Simulation summary

According to DFT (PBEsol), the (11-20) surface plane of AuPd2Te6 (P-31m) (14.2 Å slab) has a density of states within about 0.2 eV of the Fermi energy of 0.360 states/eV per atom.